SevenNet-l3i5 (machine-learned potential) run on ScInBi2O6 [R3], +2.25% shear strain between [0001] and [11-20] finished: energy relative to the unstrained structure = 0.959 meV/atom, τ_shear = 0.946 GPa